Within r²SCAN+rVV10, the (101̄0) Pb₃CdS₂Se₂ surface (space group R3̄m, rhombohedral) (3.6 Å thin film) is found to have an electron affinity of 4.2 eV.
the (010) HgZn₄S₃Te₂ surface (space group Cm, monoclinic) (8.1 Å thin film) was studied in HISS, where its electron affinity equals 3.4 eV.
Within v2-sregTM, the (110) Ca₄AuSnN₂ surface (space group Amm2, orthorhombic) (5.7 Å thin film) is found to have an electron affinity of 2.6 eV.
Within HSE06, the (100) zinc metagermanate surface (space group Pnma, orthorhombic) (5.1 Å thin film) is found to have an electron affinity of 4.2 eV.
Within HSE06, the (110) rutile titanium dioxide surface (13.0 Å thin film) is found to have an electron affinity of 4.8 eV. Experimentally, TiO2 (rutile, P42/mnm) has an electron affinity of 4 eV.
Within r2SCAN, the (100) aluminum sulfide surface (space group C2/m, monoclinic) (14.9 Å thin film) is found to have an electron affinity of 4.3 eV.
Within LDA, the (100) surface of ScCuOS (space group P4/nmm) (7.2 Å film) (remark: doubtful: the cells may differ in a second way, such as a distortion that only some of them made, so their differences needn't come from the stated change) is found to have an electron affinity of 2.8 eV.
Within PBEsol, the (110) surface of NaPbIrH6 (space group F-43m) (10.4 Å film) is found to have an electron affinity of 2.8 eV.
the (110) NiVO₄ surface (space group C2/c, monoclinic) (4.5 Å thin film) was studied in HSE06, where its electron affinity equals 6.6 eV.
The (010) surface of AuGaSe2 (space group Pna21) (8.5 Å film) was studied in r2SCAN, where its electron affinity equals 3.7 eV.
The (010) surface of AcCN2F (space group P21/m) (8.2 Å film) was studied in r2SCAN, where its electron affinity equals 0.9 eV.
Within HISS, an isolated sheet of lead(II) oxide (space group P6₃mc, hexagonal) (4L) (remark: doubtful) is found to have an electron affinity of 2.1 eV.